First-principles data

## MoO2Cl2 adsorbed on the bare (0001) facet of Ru, 0.99 intact molecules per nm²
rev-vdW-DF2 results
remark: partly dissociated, with a bond stretched by over 18%; at best metastable, as a reacted form is lower in r2SCAN+rVV10
shortest bond from adsorbate Mo to surface Ru: 2.46 Å

## MoO2Cl2 adsorbed on a bare RuAl(110) slab, 1.00 intact molecules per nm²
vdW-DF2 results
remark: partly dissociated, with a bond stretched by over 18%; at best metastable, as a reacted form is lower in r2SCAN+rVV10
shortest bond from adsorbate Mo to surface Ru: 2.69 Å

## Mo(NMe2)4 adsorbed on bare RuO2(110), coverage 0.85 per nm², intact
vdW-DF2 results
remark: at best metastable, as a reacted form is lower in r2SCAN+rVV10
shortest bond from adsorbate Mo to surface Ru: 2.71 Å